According to HSE06, a (11-20)-oriented surface of HgZn3S3Te (space group P3m1, #156) (film 4.0 angstroms in thickness) has a calculated smallest direct gap of 3.329 eV.